According to DFT-HSE06, Rh₃TiZr₂ in No. 123 has a near-Fermi-level density of states (DOS, window half-width ≈ 0.2 eV) of 0.732 states/eV per atom.
According to r2SCANh+SOC, CsRbCaCl4 in I4mm (-2.4% biaxial strain in the (001) plane) has a calculated smallest direct gap of 6.515 eV.
According to r2SCAN0+SOC, NaLaLiInCl6 in R3 has an average volume per atom of 28.2 Å3/atom.
At the DFT-r2SCAN level, InOY₃ in No. 221 (keeping the Y₃AlO lattice) shows a calculated bandgap energy of 0.00 eV.